First-principles data

a-InGaZnO$_{4}$ at a low density of 5.53 g/cm³, In atom (bonded to 5 O at 2.07 to 2.19 Å), defect-free, quenched sample 3 by LAK on r2SCAN geometries (remark: such values missed their lab check, which had only other elements; a learned potential made the glass) → ¹¹⁵In nuclear quadrupole coupling constant (C_Q) 194 MHz